Simulation summary

| compound | symmetry | theory | result |
|---|---|---|---|
| Na5LiO6 | Cm | PBEsol | highest zone-center phonon frequency of the computed cell 859.1 cm-1 |
| ordered SrBr0.75Cl1.25 | Pm | HSE06 | highest zone-center phonon frequency of the computed cell 198.9 cm-1; mixing energy relative to SrBr2 and SrCl2 in the Pnma structure 8.448 meV per atom |
| Au2Ag2SeS | Pm | PBEsol | highest zone-center phonon frequency of the computed cell 316.5 cm-1 |
| Pb3SrO4 | Cmmm | r2SCAN | highest zone-center phonon frequency of the computed cell 402.8 cm-1 |
| cobalt manganese boride (CoMnB) | Fmmm | SevenNet-0 (machine-learned potential) | highest zone-center phonon frequency of the computed cell 550.5 cm-1 |
| intermetallic NiInSn | Ima2 | PET-OMat-S (machine-learned potential) | highest zone-center phonon frequency of the computed cell 180.4 cm-1 |
| half-Heusler HfRhAs | F-43m | PET-OMAD-S (machine-learned potential) | highest zone-center phonon frequency of the computed cell 216.2 cm-1 |
| indium gallium arsenide (In5GaAs6) | P31m | r2SCAN | highest zone-center phonon frequency of the computed cell 240.7 cm-1; mixing energy relative to InAs and GaAs in the P63mc structure 6.308 meV per atom |